Computed values

| Compound | Space group | System | Functional | Remark | Result |
|---|---|---|---|---|---|
| In5AsSb4 | I-4 | - | SevenNet-0 (machine-learned potential) | - | G_H 12.62 GPa; Hill Young's modulus E_H 34.10 GPa; second-order elastic constant C11 52.96 GPa; second-order elastic constant C12 29.57 GPa; second-order elastic constant C13 31.50 GPa; second-order elastic constant C33 51.63 GPa |
| Ru4VZr3 | Im-3m | - | SevenNet-0 (machine-learned potential) | - | v_t (polycrystal) 1.942 km/s; θ_D from elastic constants 256.3 K |
| Mg5OSe4 | Immm | - | DFT-PBEsol | - | CBM effective mass 0.17 m_e |
| Li2Ba2SbAs | P-6m2 | - | PET-OMat-S+D3(BJ) (machine-learned potential) | - | formation enthalpy -0.96 eV/atom |
| TiNi2 | Fd-3m | +0.8% uniaxial strain along [001] | DFT-PBEsol | - | cell volume per atom 12.1 Å³ per atom |
| AlNiFeTi | F-43m | +4.5% biaxial strain parallel to (001), zero out-of-plane strain | LAK | doubtful | calculated electronic band gap 0.00 eV |
| AlGaB2Sb4 | Amm2 | - | DFT-HSE06 | - | calculated min. direct gap 0.478 eV |
| In3Au2Sb | P-4m2 | - | DFT (LDA) | - | density of states within about 0.2 eV of the Fermi energy 0.398 states/eV per atom |